Computed values

Task: estimate the PBEsol+DMFT result for a (101) slab of NbIr (roughly 9 Å in thickness, outermost Nb sites occupied by Mn).
Answer: largest long-lived d-shell local moment in the paramagnetic state 3.701 μ_B and instantaneous d-shell moment (maximum over sites) 3.838 μ_B

Q: What does DFT (PBEsol) give for Mn$_{2}$Fe$_{7}$Co (space group P1, no. 1)?
A: The average nearest-neighbor distance around Co (CN = 8) is 2.415 Å.

Q: What does hybrid DFT (HSE06) give for ZrTaRu (110) (space group I4mm, no. 107) (11.3 Å thick film) (remark: doubtful: it includes the strain energy of another functional's geometry)?
A: The surface energy γ is 2.47 J m⁻².

Q: What does MACE-MPA-0 (machine-learned potential) give for Sr$_{6}$Te$_{5}$Se (space group C2/m, no. 12)?
A: The ΔH$_{f}$ is -1.81 eV/atom.

Q: What does hybrid DFT (HSE06) give for S substituting for C (site 2 of 2) in TiMoC (space group R3m) (1 in 8)?
A: The substitutional energy is 0.77 eV.

Q: What does r2SCAN+rVV10 give for a neutral Ti vacancy (site 1 of 2) in Ti4SnBiN2 (space group P-6m2) (32-atom cell, from the pure elements) (remark: doubtful)?
A: The formation enthalpy is 1.83 eV.

Task: estimate the TM result for a neutral Mn-on-Zn antisite defect in ZnMnSiO$_{5}$ (space group P$\bar{1}$, no. 2) (32-atom cell, chemical potentials of the pure elements) (remark: not the ground state; doubtful: it includes the strain energy of another functional's geometry).
Answer: formation enthalpy -0.19 eV

Task: estimate the v2-sregTM result for Zr5Ag (space group P4/mmm).
Answer: near-Fermi-level density of states (DOS, window half-width ≈ 0.2 eV) 1.112 states/eV per atom

Q: What does TM give for PdAl (space group P2$_{1}$3, no. 198)?
A: The near-Fermi-level density of states (DOS, window half-width ≈ 0.4 eV) is 0.275 states/eV per atom.

Q: What does hybrid DFT (HSE06) give for HfTi$_{2}$Al$_{2}$ (100) (space group P4/mbm, no. 127) (3.7 Å thick film) (remark: doubtful: it includes the strain energy of another functional's geometry)?
A: The surface energy γ is 2.16 J m⁻².

Q: What does SG4 give for a neutral vacancy on the Rh sublattice in TiRhCu$_{4}$ (space group F$\bar{4}$3m, no. 216) (24-atom simulation cell)?
A: The near-Fermi-level density of states (DOS, window half-width ≈ 0.4 eV) is 0.616 states/eV per atom.

Task: estimate the PBEsol+DMFT result for Cd substituting for Ge in Fe3Ge (space group Pm-3m) (1 in 8).
Answer: largest long-lived d-shell local moment in the paramagnetic state 1.606 μ_B and instantaneous d-shell moment (maximum over sites) 2.226 μ_B

Q: What does hybrid DFT (HSE06) give for AuSnBi (space group P3m1, no. 156)?
A: The near-Fermi-level density of states (DOS, window half-width ≈ 0.4 eV) is 0.433 states/eV per atom.

Q: What does DFT (PBEsol) give for YbFe$_{4}$Ge$_{2}$ (001) (space group P4$_{2}$/mnm, no. 136) (9.4 Å thick film)?
A: The theoretical bandgap energy is 0.00 eV.

Q: What does DFT (PBEsol) give for rubidium ozonide (001) (space group P2$_{1}$/c, no. 14) (7.4 Å thick film)?
A: The electron affinity (EA) is 3.42 eV.

Task: estimate the DFT (r2SCAN) result for PdNi$_{5}$ (10$\bar{1}$0) (space group P$\bar{3}$m1, no. 164) (8.8 Å thick film).
Answer: near-Fermi-level density of states (DOS, window half-width ≈ 0.2 eV) 0.952 states/eV per atom, spin polarization P close to the Fermi level -69.06 % and largest atomic spin magnetic moment 1.014 μ_B